DFT results

## La<sub>2</sub>MgAu<sub>4</sub>Ge<sub>3</sub> in P-4m2, no. 115
r2SCAN results
remark: metallic, and in good metals electrons carry most of the heat
bulk over shear modulus: 2.42
longitudinal sound speed: 3.77 km/s
transverse sound speed: 1.94 km/s
mean sound speed: 2.18 km/s
Debye temperature: 234 K
minimum lattice thermal conductivity: 0.55 W/(m K)

## C<sub>24</sub>H<sub>26</sub>N<sub>4</sub>O<sub>6</sub>S<sub>2</sub> in P-1, no. 2
r2SCAN+rVV10 results
bulk over shear modulus: 2.86
longitudinal sound speed: 3.62 km/s
transverse sound speed: 1.76 km/s
mean sound speed: 1.98 km/s
Debye temperature: 281 K
minimum lattice thermal conductivity: 0.90 W/(m K)

## YSeF in P-6m2, no. 187
r2SCAN results
bulk over shear modulus: 2.01
longitudinal sound speed: 5.41 km/s
transverse sound speed: 2.96 km/s
mean sound speed: 3.30 km/s
Debye temperature: 373 K
minimum lattice thermal conductivity: 0.91 W/(m K)

## NiTe<sub>2</sub> in P6<sub>3</sub>mc, no. 186
r2SCAN+rVV10 results
remark: metallic, and in good metals electrons carry most of the heat
bulk over shear modulus: 3.30
longitudinal sound speed: 3.03 km/s
transverse sound speed: 1.41 km/s
mean sound speed: 1.59 km/s
Debye temperature: 165 K
minimum lattice thermal conductivity: 0.40 W/(m K)

## YAgSe<sub>2</sub> in P2<sub>1</sub>2<sub>1</sub>2<sub>1</sub>, no. 19
r2SCAN results
bulk over shear modulus: 2.35
longitudinal sound speed: 3.89 km/s
transverse sound speed: 2.02 km/s
mean sound speed: 2.26 km/s
Debye temperature: 231 K
minimum lattice thermal conductivity: 0.52 W/(m K)

## C<sub>4</sub>H<sub>9</sub>NO<sub>4</sub>S in Pc, no. 7
r2SCAN+rVV10 results
bulk over shear modulus: 1.84
longitudinal sound speed: 4.28 km/s
transverse sound speed: 2.40 km/s
mean sound speed: 2.68 km/s
Debye temperature: 381 K
minimum lattice thermal conductivity: 1.2 W/(m K)

## Bi<sub>6</sub>GaNb<sub>3</sub>O<sub>18</sub> in P1, no. 1
r2SCAN results
bulk over shear modulus: 1.59
longitudinal sound speed: 4.11 km/s
transverse sound speed: 2.40 km/s
mean sound speed: 2.66 km/s
Debye temperature: 332 K
minimum lattice thermal conductivity: 0.87 W/(m K)

## Ca2AgZnF8 in P-1
r2SCAN results
bulk over shear modulus: 2.19
longitudinal sound speed: 5.06 km/s
transverse sound speed: 2.69 km/s
mean sound speed: 3.01 km/s
Debye temperature: 381 K
minimum lattice thermal conductivity: 1.0 W/(m K)

## Ba2Sr3GaAl5 in P-6m2
r2SCAN results
remark: metallic, and in good metals electrons carry most of the heat
bulk over shear modulus: 1.92
longitudinal sound speed: 3.88 km/s
transverse sound speed: 2.15 km/s
mean sound speed: 2.39 km/s
Debye temperature: 230 K
minimum lattice thermal conductivity: 0.47 W/(m K)

## La2Pd3AgAs4 in P-4m2
r2SCAN results
remark: metallic, and in good metals electrons carry most of the heat
bulk over shear modulus: 3.27
longitudinal sound speed: 4.28 km/s
transverse sound speed: 1.99 km/s
mean sound speed: 2.25 km/s
Debye temperature: 246 K
minimum lattice thermal conductivity: 0.62 W/(m K)

## Mn<sub>2</sub>Rh<sub>2</sub>O<sub>7</sub> in Fd-3m, no. 227
r2SCAN+U results
remark: metallic, and in good metals electrons carry most of the heat
bulk over shear modulus: 2.19
longitudinal sound speed: 6.62 km/s
transverse sound speed: 3.52 km/s
mean sound speed: 3.94 km/s
Debye temperature: 534 K
minimum lattice thermal conductivity: 1.6 W/(m K)

## CsLaTe<sub>2</sub> in R-3m, no. 166
r2SCAN+rVV10 results
bulk over shear modulus: 1.83
longitudinal sound speed: 3.08 km/s
transverse sound speed: 1.73 km/s
mean sound speed: 1.93 km/s
Debye temperature: 164 K
minimum lattice thermal conductivity: 0.30 W/(m K)